DFT results

MgIn2Cl4 (C2/m) / r²SCAN / mean In–neighbor distance (7 nearest neighbors) 3.330 Å